When K4US5 (I4, #79) is calculated with r2SCAN+rVV10, the K 3p PDOS per atom integrated over occupied states is 6.0, the occupied K 3p band center relative to the valence band maximum is -12.68 eV, the U 6d PDOS per atom integrated over occupied states is 2.9, the U 5f PDOS per atom integrated over occupied states is 2.7, the occupied U 5f band center relative to the valence band maximum is -1.04 eV and the S 3p PDOS per atom integrated over occupied states is 4.7.
When C10H9ClO3 (P-1, #2) is calculated with r2SCAN+rVV10, the Cl 3p PDOS per atom integrated over occupied states is 5.1 and the occupied Cl 3p band center relative to the valence band maximum is -2.65 eV.
We ran r2SCAN meta-GGA on LaRuIr2Al4 (R-3m, #166) and found that its La 5d PDOS per atom integrated over occupied states is 2.2, its normalized first moment of the occupied La 5d projected density of states about EF is -1.76 eV, its La 4f PDOS per atom integrated over occupied states is 0.1, its normalized first moment of the occupied La 4f projected density of states about EF is -1.47 eV, its Ru 4d PDOS per atom integrated over occupied states is 7.7 and its normalized first moment of the occupied Ru 4d projected density of states about EF is -2.45 eV.
We ran r2SCAN+rVV10 on TaSb (P4/nmm) and found that its Ta 5d PDOS per atom integrated over occupied states is 4.2, its normalized first moment of the occupied Ta 5d projected density of states about EF is -2.73 eV, its Sb 5s PDOS per atom integrated over occupied states is 1.6, its normalized first moment of the occupied Sb 5s projected density of states about EF is -9.91 eV, its Sb 5p PDOS per atom integrated over occupied states is 3.3 and its normalized first moment of the occupied Sb 5p projected density of states about EF is -4.01 eV.
When Ca3Cu (Pnma, #62) is calculated with r2SCAN meta-GGA, the Cu 3d PDOS per atom integrated over occupied states is 9.9 and the normalized first moment of the occupied Cu 3d projected density of states about EF is -2.95 eV.
We ran r2SCAN meta-GGA on FeNiIr4Ga2 (P4/mmm, #123) and found that its Ga 4s PDOS per atom integrated over occupied states is 1.2, its normalized first moment of the occupied Ga 4s projected density of states about EF is -8.30 eV, its Ga 4p PDOS per atom integrated over occupied states is 2.4 and its normalized first moment of the occupied Ga 4p projected density of states about EF is -5.02 eV.
When Ac2TiN3H (Immm, #71) is calculated with r2SCAN meta-GGA, the N 2p PDOS per atom integrated over occupied states is 4.0, the occupied N 2p band center relative to the valence band maximum is -1.94 eV, the H 1s PDOS per atom integrated over occupied states is 1.1 and the occupied H 1s band center relative to the valence band maximum is -5.13 eV.
We ran r2SCAN+rVV10 on AuSn2Bi (R3m) and found that its Au 5d PDOS per atom integrated over occupied states is 9.6, its normalized first moment of the occupied Au 5d projected density of states about EF is -5.02 eV, its Sn 5s PDOS per atom integrated over occupied states is 1.7, its normalized first moment of the occupied Sn 5s projected density of states about EF is -6.88 eV, its Sn 5p PDOS per atom integrated over occupied states is 2.5 and its normalized first moment of the occupied Sn 5p projected density of states about EF is -3.20 eV.